r²SCAN gives SnGe2Te2Se (space group P1) (remark: doubtful: it includes the strain energy of another functional's geometry) a ΔE_mix vs. Cm SnGe₂Te₃ and Cm SnGe₂Se₃ of 2.600 meV per atom.

r²SCAN predicts that Sn₂Ge₄Te₃Se₃ (space group Cm) (remark: doubtful: it includes the strain energy of another functional's geometry) has a ΔE_mix vs. Cm SnGe₂Te₃ and Cm SnGe₂Se₃ of 4.349 meV per atom.